First-principles data

When AlCu2Pt2Co (space group Fmm2, orthorhombic) is calculated with PBEsol, the calculated bandgap is 0.00 eV.

When Au2Pd2AgNi (space group P3m1, trigonal) (on the lattice of NiAgPd2In2) is calculated with SCAN+rVV10, the calculated bandgap is 0.00 eV.

We ran RS-DDH on Ca2Sr2Sb2S (space group I4/mmm, tetragonal) (+6.75% shear strain between [001] and [110]) and found that its calculated bandgap is 1.28 eV.

We ran HSE06+D3 on ordered W0.5Mo0.5S0.5Te1.25Se0.25 (space group Cm, monoclinic) (+3% biaxial strain in the (001) plane, other dimensions held) and found that its calculated bandgap is 0.96 eV.